First-principles data

* trigonal RuMo2TiN4(11-20) surface (P-3m1), 5.7 Å thick film: r2SCAN meta-GGA γ_surf 2.20 J/m^2
* orthorhombic Cd2MgSSe2(010) surface (Imm2), 12.6 Å thick film: PET-MAD-S 1.6 (machine-learned potential) γ_surf 0.37 J/m^2
* tetragonal AgPd5(110) surface (P4/mmm), 11.7 Å thick film: DFT (PBEsol) γ_surf 1.78 J/m^2
* tetragonal MoNbN(100) surface (P4/nmm), 10.8 Å thick film: r2SCAN meta-GGA γ_surf 3.23 J/m^2
* tetragonal CuNiNb6(100) surface (I4/mmm), 11.6 Å thick film: HSE06 hybrid DFT (remark: doubtful: it includes the strain energy of another functional's geometry) γ_surf 2.29 J/m^2
* YScSb (P4/nmm), (100) surface, 8.6 Å film: DFT (PBEsol) γ_surf 1.30 J/m^2
* monoclinic Zn3BeSeTe3(010) surface (Cm), 10.3 Å thick film: r2SCAN meta-GGA γ_surf 0.28 J/m^2
* tetragonal Rh2IrTa3(101) surface (P4/mmm), 11.0 Å thick film: DFT (PBEsol) γ_surf 2.97 J/m^2
* Ti3TaSn2 (P-3m1), (10-10) surface, 4.0 Å film: DFT (PBEsol) γ_surf 1.87 J/m^2
* monoclinic Cd5SSe2Te2(010) surface (Cm), 6.6 Å thick film: PBEsol+D3 (remark: doubtful: it includes the strain energy of another functional's geometry) γ_surf 0.51 J/m^2
* orthorhombic bismuth fluoride (BiF3) (Cmcm), (001)-oriented surface, 10.9 Å thick film: HISS+SOC (remark: doubtful: it includes the strain energy of another functional's geometry) γ_surf 0.28 J/m^2
* tetragonal CuY3(110) surface (P4/mmm), 7.3 Å thick film: HSE06 hybrid DFT (remark: doubtful: it includes the strain energy of another functional's geometry) γ_surf 1.00 J/m^2
* tetragonal AuNbZr2(110) surface (P4/mmm), 9.7 Å thick film: SCAN+rVV10 (remark: doubtful: it includes the strain energy of another functional's geometry) γ_surf 1.96 J/m^2
* tetragonal CuYOSe(100) surface (P4/nmm), 3.8 Å thick film: DFT (PBEsol) γ_surf 0.74 J/m^2
* monoclinic InCu2Pd8(100) surface (C2/m), 13.2 Å thick film: HSE06 hybrid DFT (remark: doubtful: it includes the strain energy of another functional's geometry) γ_surf 1.53 J/m^2
* monoclinic Zr3Ca2O8(100) surface (C2/m), 10.5 Å thick film: rigid-ion Morse (force field) γ_surf 0.70 J/m^2